Calculated properties

Compound & Case & Functional & Shortest bond length of Ce at its most favourable position at the domain wall [Å] & Ce Bader charge at the energetically favoured wall site [e] & Smallest Ce bond length, lower-energy domain [Å] & Bader partial charge of the cerium atom in its preferred domain [e] \\
\hline
Ce-doped 180° (010) domain wall (Ce on the Zr site) in the polar orthorhombic Pca2_1 phase of ZrO$_{2}$ & tetragonal motif maintained across the boundary, polar layers not offset, defect with charge 0 at (0, 0, 0) in the paraelectric parent cell, 54 Å² of boundary per defect & r2SCAN+rVV10 & 2.20 & 2.41 & 2.13 & 2.41 \\